Computed values

gaseous YCl2(OSiMe3), name: dichloro(trimethylsiloxo)yttrium by ωB97M-V//ωB97X-D3(BJ) → Y 5s character of the excess-electron orbital in the relaxed anion 47 %, Y 4d character of the excess-electron orbital in the relaxed anion 28 %, residual weight of the relaxed anion's extra-electron orbital after projecting out the occupied free-atom shells 22 %, rms radius of the added electron's orbital at the anion equilibrium geometry 2.2 Å